First-principles data

Ba3SrAu2O [Immm] | r2SCAN meta-GGA | mean Sr–neighbor distance (2 nearest neighbors): 2.496 Å